At the DFT-PBE level, cubic In3AlP4 (space group P-43m) shows a harmonic mean of the directional hole effective masses of 0.224 m_0.
At the DFT-r2SCAN level, tetragonal bismuth oxybromide (space group P4/nmm) (+0.8% biaxial strain parallel to (001)) shows a harmonic mean of the directional hole effective masses of 1.017 m_0.
At the revTPSS level, orthorhombic Y3GeN3O2 (space group Fmm2) (in the La3GeN3O2 lattice) (remark: doubtful: a control may not isolate what it is meant to, or may not be quite as described) shows a harmonic mean of the directional hole effective masses of 1.625 m_0.
At the PBE+D4 level, InGa5Al2P8 (space group Cm) shows a harmonic mean of the directional hole effective masses of 0.284 m_0.
At the PBEsol+D3 level, tetragonal SnCdO2 (space group P4mm) shows a harmonic mean of the directional hole effective masses of 0.708 m_0.
According to PBE+D3, NaCl-type sodium iodide has a harmonic mean of the directional hole effective masses of 0.764 m_0.
According to SCAN, rhombohedral Y2ScGaN4 (space group R3m) has a harmonic mean of the directional hole effective masses of 0.636 m_0.
At the r2SCAN+D4 level, GaB7N8 (space group Imm2) (at 0.5 GPa) shows a harmonic mean of the directional hole effective masses of 0.782 m_0.
At the RPBE level, a two-dimensional structure of zirconium nitride bromide (ZrNBr) (biaxial strain ε_∥ = -1%) shows a harmonic mean of the directional hole effective masses of 2.177 m_0, a ΔE vs. the undeformed cell of 2.763 meV per atom and an average in-plane stress σ_2D (+ tensile, − compressive) of -2.104 N/m.
According to DFT (LDA), monoclinic Mo4S3Te5 (space group Cm) (-3.6% uniaxial deformation along [010]) has a harmonic mean of the directional hole effective masses of 1.000 m_0.
At the PBE+D3 level, hexagonal AlB5N6 (space group P-62m) (-4.5% uniaxial deformation along [1-100]) shows a harmonic mean of the directional hole effective masses of 1.196 m_0.
According to PW91, Cs2TeSe2 (space group Cmc21) (+1.6% uniaxial strain along [010]) has a harmonic mean of the directional hole effective masses of 1.537 m_0.
According to DFT (LDA), monoclinic CSi2O6 (space group C2) has a harmonic mean of the directional hole effective masses of 2.736 m_0.
According to DFT-PBE, tetragonal niobium pentoxide (Nb2O5) (space group I4/mmm) (at a pressure of 1.5 GPa) (remark: doubtful) has a harmonic mean of the directional hole effective masses of 1.475 m_0.
According to r2SCAN+D3(BJ), monoclinic InGa2Al2As5 (space group Cm) (+2% biaxial strain parallel to (001)) has a harmonic mean of the directional hole effective masses of 0.160 m_0.
At the DFT-PBEsol level, trigonal MgCd2ZnO4 (space group P3m1) shows a harmonic mean of the directional hole effective masses of 0.276 m_0, a G_VRH of 26.55 GPa, an E_Hill of 73.82 GPa, an elastic stiffness coefficient c11 of 141.2 GPa and an elastic stiffness coefficient c12 of 87.63 GPa.
At the PBE+D3(BJ) level, trigonal CuP2SbSe6 (space group P-31c) (remark: doubtful) shows a harmonic mean of the directional hole effective masses of 0.402 m_0.
According to LAK, In2GaBP4 (space group Pm) has a harmonic mean of the directional hole effective masses of 0.289 m_0.
According to PBE+D3, trigonal MgZnPI (space group P3m1) (at a pressure of 8 GPa) has a harmonic mean of the directional hole effective masses of 0.588 m_0.
At the DFT-PBEsol level, SnSiO4 (space group Cmmm) shows a harmonic mean of the directional hole effective masses of 1.426 m_0.
At the GFN1-xTB (tight binding) level, HfSi4C5 (space group R3m) (remark: doubtful) shows a harmonic mean of the directional hole effective masses of 2.974 m_0.
At the DFT-PBE level, orthorhombic Ba3P4 (space group Fdd2) (in the Sr3P4 lattice) (remark: doubtful: the gap is so narrow that the bands may be inverted) shows a harmonic mean of the directional hole effective masses of 1.212 m_0.
According to r2SCAN+SOC, orthorhombic AgTlSe (space group Pnma) (remark: doubtful) has a harmonic mean of the directional hole effective masses of 0.593 m_0.
At the DFT-r2SCAN level, CdSnSi2O6 (space group C2/c) (remark: doubtful) shows a harmonic mean of the directional hole effective masses of 1.451 m_0.